DFT results

We ran r2SCAN+rVV10 on one Cr atom on free-standing monolayer 1H-MoS2 with one S vacancy in the top face, under 2% biaxial tensile strain (at the saddle point for penetration through the sheet) (remark: the top is a crossing of two electronic states) and found that its deformation energy of the sheet is 4.36 eV.